1. Br₃NbSe (space group P2/c, monoclinic), negative charge carriers (e⁻): r2SCAN + SOC (remark: The undoped crystal's own electrons and holes change the coefficient by 10 μV/K or more up to 10¹⁹ per cm³ at 900 K, and the second set's often at heavier doping and lower temperature too. Those values hang on the gap, and on giving electrons and holes the same relaxation time. r2SCAN usually makes a gap too narrow. HSE06 gives these bands a gap of 1.68 eV) thermopower S with 1e+18 carriers/cm³ at 300 K -596 uV/K, thermopower S with 1e+19 carriers/cm³ at 300 K -399 uV/K, thermopower S with 1e+20 carriers/cm³ at 300 K -214 uV/K, thermopower S with 1e+21 carriers/cm³ at 300 K -70 uV/K